First-principles data

At the r²SCAN level, Hf4FeCo3 (space group I4/mmm) shows a Hf-5d N(EF) per eV per Hf atom of 0.42, a Fe-3d N(EF) per eV per Fe atom of 0.35 and a Co-3d N(EF) per eV per Co atom of 0.18.
At the r²SCAN level, rhombohedral Pt₂AgSi₄ (space group R-3m) shows a Pt-5d N(EF) per eV per Pt atom of 0.14, an Ag-4d N(EF) per eV per Ag atom of 0.081 and a Si-3p N(EF) per eV per Si atom of 0.27.